the gas-phase ion-pair formation e⁻ + TiOI2 → TiI2⁺ + O⁻ + e⁻ by PBE0-D3(BJ)//ωB97X-D3(BJ) (remark: not checked against measurements) -> thermochemical threshold energy at 0 K 12.69 eV
the gas-phase ion-pair formation e⁻ + CO → C⁺ + O⁻ + e⁻ by PBE0-D3(BJ)//ωB97X-D3(BJ) (remark: not checked against measurements) -> thermochemical threshold energy at 0 K 21.07 eV